{"formula": "isolated Ru adatom at the B-type step of Ru(0001), triangular microfacet, with every third step-edge site occupied by Mg", "xc": "RPBE", "remark": "the same calculation in r2SCAN+rVV10 missed its lab check on barriers; the adatom is metastable, as it's lower once it enters or rearranges the surface; functionals disagree on its spin; the added element's arrangement is assumed", "hopping barrier on the upper terrace [eV]": 0.746, "hopping barrier along the step's foot [eV]": 1.130, "barrier for descending the step by a hop, from its upper edge [eV]": 0.777, "Ehrlich-Schwoebel barrier by a hop (descent saddle less terrace saddle) [eV]": 0.198, "barrier for descending the step by exchange, from its upper edge [eV]": 0.536, "Ehrlich-Schwoebel barrier by exchange (descent saddle less terrace saddle) [eV]": -0.043}
{"formula": "lone copper adatom at a close-packed Cu(100) step", "xc": "GGA-PBEsol", "remark": "the same calculation in r2SCAN+rVV10 missed its lab check on barriers", "hopping barrier on the upper terrace [eV]": 0.625, "hopping barrier along the step's foot [eV]": 0.389, "barrier for descending the step by a hop, from its upper edge [eV]": 0.900, "Ehrlich-Schwoebel barrier by a hop (descent saddle less terrace saddle) [eV]": 0.324, "barrier for descending the step by exchange, from its upper edge [eV]": 0.630, "Ehrlich-Schwoebel barrier by exchange (descent saddle less terrace saddle) [eV]": 0.054}
{"formula": "single Cu adatom at a close-packed step on vicinal Ir(100)", "xc": "RPBE", "remark": "the same calculation in r2SCAN+rVV10 missed its lab check on barriers", "hopping barrier on the upper terrace [eV]": 0.589, "hopping barrier along the step's foot [eV]": 0.504, "barrier for descending the step by a hop, from its upper edge [eV]": 0.748, "Ehrlich-Schwoebel barrier by a hop (descent saddle less terrace saddle) [eV]": 0.147}
{"formula": "a single Mo adatom at a close-packed step, with Mg in every second site of its edge, of Mo(110)", "xc": "r2SCAN+rVV10", "remark": "this method missed its lab check on barriers; the adatom is metastable, as it's lower once it enters or rearranges the surface; the slab's magnetism may be an artefact; the added element's arrangement is assumed", "hopping barrier on the upper terrace [eV]": 0.614, "hopping barrier along the step's foot [eV]": 0.961, "barrier for descending the step by a hop, from its upper edge [eV]": 2.089, "Ehrlich-Schwoebel barrier by a hop (descent saddle less terrace saddle) [eV]": 1.758, "barrier for descending the step by exchange, from its upper edge [eV]": 0.549, "Ehrlich-Schwoebel barrier by exchange (descent saddle less terrace saddle) [eV]": 0.218}
{"formula": "single Rh adatom at an A-type step on Rh(111) with Ag in every other edge site", "xc": "GGA-PBEsol", "remark": "the same calculation in r2SCAN+rVV10 missed its lab check on barriers; the adatom is metastable, as it's lower once it enters or rearranges the surface; the added element's arrangement is assumed", "hopping barrier on the upper terrace [eV]": 0.207, "hopping barrier along the step's foot [eV]": 0.798, "barrier for descending the step by a hop, from its upper edge [eV]": 1.372, "Ehrlich-Schwoebel barrier by a hop (descent saddle less terrace saddle) [eV]": 1.130, "barrier for descending the step by exchange, from its upper edge [eV]": 0.386, "Ehrlich-Schwoebel barrier by exchange (descent saddle less terrace saddle) [eV]": 0.144}